DFT results

Task: estimate the DFT (PBEsol) result for a Ga atom occupying a B lattice site (Ga_B) (7-fold site) in FeB4 in P6_3/mmc (1/32 substitution).
Answer: substitution energy E_sub 2.9 eV

Task: estimate the r2SCAN meta-GGA result for Sn substituting for Ge (next to 3 Hf and 6 Ru) in HfRuGe in Cc (1 in 12).
Answer: substitution energy E_sub 1.1 eV

Q: What does BEEF-vdW give for Si substituting for Tl in KTlTe5 in Cm (1 in 4)?
A: The substitution energy E_sub is 1.7 eV.

Q: What does r2SCAN meta-GGA give for a Te atom occupying a P lattice site (Te_P) in Ga4PAs3 in P-4m2 (1/4 substitution) (remark: doubtful)?
A: The substitution energy E_sub is 1.4 eV.

Q: What does r²SCAN+D3(BJ) give for a Sb atom occupying a S lattice site (Sb_S) (site 1 of 3) in Ta4MoS3Se7 in Cm (1/9 substitution)?
A: The substitution energy E_sub is 2.7 eV.

Q: What does r2SCAN meta-GGA give for a Cd atom occupying an Au lattice site (Cd_Au) (site 2 of 2) in MgAu6Ag in P-6m2 (1/18 substitution) (remark: doubtful)?
A: The substitution energy E_sub is -0.1 eV.

Q: What does DFT (PBEsol) give for a Pt atom occupying a Pd lattice site (Pt_Pd) in Hf2PdAg3 in P4mm (1/4 substitution)?
A: The substitution energy E_sub is -0.6 eV.

Task: estimate the SevenNet-0 (machine-learned potential) result for a Zn atom occupying a Li lattice site (Zn_Li) in LiSrBi in P4/nmm (1/8 substitution).
Answer: substitution energy E_sub 1.0 eV

Q: What does r2SCAN meta-GGA give for an Au atom occupying a Pd lattice site (Au_Pd) in Hf2FePdCu2Al2 in Pmm2 (1/4 substitution)?
A: The substitution energy E_sub is 0.5 eV.

Task: estimate the PET-OMAD-S+D3(BJ) (machine-learned potential) result for a Ge atom occupying an As lattice site (Ge_As) (next to 4 Al) in Ga3Al2As3Sb2 in C2 (1/9 substitution).
Answer: substitution energy E_sub 1.3 eV

Q: What does HSE06 hybrid DFT give for a Hf atom occupying a Zr lattice site (Hf_Zr) in Zr2RhPt3Si4 in P-4m2 (1/8 substitution) (remark: doubtful: it includes the strain energy of another functional's geometry)?
A: The substitution energy E_sub is 0.4 eV.

Q: What does PET-OMAD-S (machine-learned potential) give for an In atom occupying a Ta lattice site (In_Ta) in TaRe3S4Te4 in R3m (1/4 substitution)?
A: The substitution energy E_sub is 2.7 eV.

Q: What does DFT-LDA give for a Sb atom occupying a Ta lattice site (Sb_Ta) (site 1 of 2) in Ta2WMoS8 in P3m1 (1/6 substitution) (remark: doubtful: it includes the strain energy of another functional's geometry)?
A: The substitution energy E_sub is 5.2 eV.

Q: What does DFT (PBEsol) give for a Ga atom occupying a Pt lattice site (Ga_Pt) in Pt3In2 in P6_3/mmc (1/24 substitution)?
A: The substitution energy E_sub is 0.4 eV.

Q: What does DFT-LDA give for Pb substituting for Ge in Ag2CdGeS4 in Pmn21 (1 in 4) (remark: doubtful: it includes the strain energy of another functional's geometry)?
A: The substitution energy E_sub is 1.1 eV.

Q: What does r²SCAN+rVV10 give for a Lu atom occupying a Ca lattice site (Lu_Ca) in CaTiF6 in C2/m (1/4 substitution) (remark: doubtful: the cells may differ in a second way, such as a distortion that only some of them made, so their differences needn't come from the stated change)?
A: The substitution energy E_sub is -0.4 eV.